Within r2SCAN+rVV10, Ca₂N [R3̄m] is found to have a computed band-gap energy of 0.00 eV.